Simulation summary

Ga3Cu3Te4Se2 (space group C2); r2SCAN with spin–orbit coupling; spin-splitting energy ΔE (VB) 2 meV; spin-splitting parameter α of the valence band 0.21 eV Å; SOC-induced conduction-band spin splitting 5 meV; coefficient α of the linear-in-k spin splitting in the conduction band 0.48 eV Å
CaZnPBr (space group R-3m); r2SCAN with spin–orbit coupling; spin-splitting energy ΔE (VB) 0.00 meV; spin-splitting parameter α of the valence band 0.00 eV Å; SOC-induced conduction-band spin splitting 0.00 meV; coefficient α of the linear-in-k spin splitting in the conduction band 0.00 eV Å
ScTl2KCl6 (space group R-3); r2SCAN with spin–orbit coupling; spin-splitting energy ΔE (VB) 0.00 meV; spin-splitting parameter α of the valence band 0.00 eV Å; split-off gap in the conduction band 0.10 eV; SOC-induced conduction-band spin splitting 0.00 meV; coefficient α of the linear-in-k spin splitting in the conduction band 0.00 eV Å
C5H13NO (space group P212121); r2SCAN with spin–orbit coupling; spin-splitting energy ΔE (VB) 1 meV; SOC-induced conduction-band spin splitting 0.00 meV